Computed values

| formula | symmetry | case | functional | remark | result |
|---|---|---|---|---|---|
| ZnGaInO4 | P2/m, No. 10 | O vacancy next to an O vacancy, Ga and Zn ordered in rows, charge 0, on the O site with 2 Ga at 1.88 to 2.15 Å and 2 Zn at 1.97 Å, atom: Zn with 4 O at 2.01 to 2.26 Å, 1.7 Å from the defect | r²SCAN ΔSCF | such values missed their lab check, which had only other elements | core-level Zn 2p binding-energy shift (relative to the perfect crystal) 0.22 eV; initial-state part of the Zn 2p shift (relative to the perfect crystal) 0.81 eV; final-state (screening) part of the Zn 2p shift (relative to the perfect crystal) -0.59 eV |
| amorphous phase of In-Ga-Zn-O with 2:1:1 cation stoichiometry | - | Zn atom (neighbours O at 1.90, 1.91, 2.05 and 2.31 Å; nearest metal Ga at 3.21 Å; 3.06 Å from the defect) at an O vacancy (charge +2; the missing O was bonded to 3 In and 1 Zn; nearest metals In at 2.1 Å, In at 2.4 Å, Zn at 2.5 Å, In at 2.8 Å and Zn at 3.1 Å) | LAK ΔSCF on r²SCAN geometries | not checked against measurements; a learned potential made the glass; includes a lasting rearrangement of the glass; without the cell's charged background, about 0.2 eV higher per unit of positive charge | core-level Zn 2p binding-energy shift (relative to its element's mean in the defect-free film) 0.13 eV |
| amorphous In-Ga-Zn oxide (In:Ga:Zn = 1:1:2) | - | Zn atom (with a share of the trapped electrons; neighbours O at 1.91, 1.95 and 2.02 Å; nearest metal In at 2.60 Å; 2.06 Å from the defect) at an O vacancy holding one H (charge -1; as H on metal; the missing O was bonded to 2 Ga and 1 Zn; nearest metals In at 1.8 Å, Zn at 2.1 Å, Ga at 2.7 Å, In at 3.0 Å and Ga at 3.1 Å) | HSE06 ΔSCF on r²SCAN geometries | not checked against measurements; a learned potential made the glass; it may ionize in a larger cell; metals trap two of the electrons, and in HSE06 such forms are almost never as stable as charge +1; without the cell's charged background, about 0.2 eV higher per unit of positive charge | core-level Zn 2p binding-energy shift (relative to its element's mean in the defect-free film) -0.46 eV |
| amorphous indium-zinc oxide (1:1 In:Zn) | - | Zn atom (with a share of the trapped electrons; neighbours O at 1.82, 1.87 and 1.90 Å; nearest metal Zn at 2.89 Å; 3.33 Å from the defect) at an O vacancy (charge 0; the missing O was bonded to 3 In and 1 Zn; nearest metals Zn at 1.8 Å, In at 2.0 Å, In at 2.5 Å, In at 2.7 Å and Zn at 2.8 Å) | r²SCAN ΔSCF | not checked against measurements; a learned potential made the glass | core-level Zn 2p binding-energy shift (relative to its element's mean in the defect-free film) 0.36 eV |
| amorphous phase of In-Ga-Zn-O with 2:2:1 cation stoichiometry | - | Zn atom (neighbours O at 1.92, 1.99, 2.00 and 2.01 Å; nearest metal Zn at 2.91 Å), no defects, quench #7 | r²SCAN ΔSCF | not checked against measurements; a learned potential made the glass | core-level Zn 2p binding-energy shift (relative to its element's mean in the defect-free film) -0.43 eV |
| amorphous phase of In-Ga-Zn-O with 4:2:3 cation stoichiometry | - | Zn atom (neighbours O at 1.88, 2.00, 2.03 and 2.03 Å; nearest metal Zn at 2.74 Å), no defects, quench #2 | HSE06 ΔSCF on r²SCAN geometries | not checked against measurements; a learned potential made the glass | core-level Zn 2p binding-energy shift (relative to its element's mean in the defect-free film) 0.25 eV |
| amorphous indium-zinc oxide (1:5 In:Zn) | - | Zn atom (neighbours O at 1.99, 2.00 and 2.04 Å; H at 1.66 Å; nearest metal Zn at 2.97 Å; 1.66 Å from the defect) at interstitial H (charge -1; as H on metal; nearest metals Zn at 1.7 Å, Zn at 1.7 Å, In at 2.7 Å, In at 3.0 Å and Zn at 3.0 Å) | HSE06 ΔSCF on r²SCAN geometries | not checked against measurements; a learned potential made the glass; usually not the lowest form at this charge; without the cell's charged background, about 0.2 eV higher per unit of positive charge | core-level Zn 2p binding-energy shift (relative to its element's mean in the defect-free film) 0.30 eV |
| amorphous gallium-zinc oxide (1:2 Ga:Zn) | - | Zn atom (with a share of the trapped electrons; neighbours O at 1.98, 2.04 and 2.05 Å; nearest metal Ga at 2.38 Å; 3.55 Å from the defect) at interstitial H (charge -1; as a hydroxyl; nearest metals Zn at 2.4 Å, Ga at 2.5 Å, Zn at 2.5 Å, Zn at 2.5 Å and Ga at 3.0 Å) | r²SCAN ΔSCF | not checked against measurements; a learned potential made the glass; metals trap two of the electrons, and in HSE06 such forms are almost never as stable as charge +1; without the cell's charged background, about 0.2 eV higher per unit of positive charge | core-level Zn 2p binding-energy shift (relative to its element's mean in the defect-free film) -0.43 eV |
| wurtzite ZnO | - | Li atom occupying a Zn lattice site next to an O vacancy, charge +1, atom: Zn with 3 O at 1.89 to 1.90 Å, 2.4 Å from the defect | r²SCAN ΔSCF | such values missed their lab check, which had only other elements | core-level Zn 2p binding-energy shift (relative to the perfect crystal) 1.38 eV; initial-state part of the Zn 2p shift (relative to the perfect crystal) 1.60 eV; final-state (screening) part of the Zn 2p shift (relative to the perfect crystal) -0.22 eV |
| amorphous indium-zinc oxide (1:2 In:Zn) | - | Zn atom (neighbours O at 1.91, 1.91 and 1.95 Å; H at 1.83 Å; nearest metal In at 3.00 Å; 1.83 Å from the defect) at an O vacancy holding one H (charge +1; as H on metal; the missing O was bonded to 2 In and 2 Zn; nearest metals Zn at 1.9 Å, In at 2.1 Å, In at 2.3 Å, Zn at 2.9 Å and Zn at 3.5 Å) | r²SCAN ΔSCF | not checked against measurements; a learned potential made the glass; without the cell's charged background, about 0.2 eV higher per unit of positive charge | core-level Zn 2p binding-energy shift (relative to its element's mean in the defect-free film) 0.38 eV |
| amorphous phase of In-Ga-Zn-O with 1:1:4 cation stoichiometry | - | Zn atom (with a share of the trapped electrons; neighbours O at 1.94 and 2.06 Å; nearest metal Zn at 2.50 Å; 1.07 Å from the defect) at an O vacancy holding one H (charge -1; as H on metal; the missing O was bonded to 4 Zn; nearest metals Zn at 1.1 Å, Zn at 1.6 Å, Zn at 2.2 Å, Zn at 3.2 Å and Zn at 3.3 Å) | r²SCAN ΔSCF | not checked against measurements; a learned potential made the glass; metals trap two of the electrons, and in HSE06 such forms are almost never as stable as charge +1; includes a lasting rearrangement of the glass; without the cell's charged background, about 0.2 eV higher per unit of positive charge | core-level Zn 2p binding-energy shift (relative to its element's mean in the defect-free film) 0.37 eV |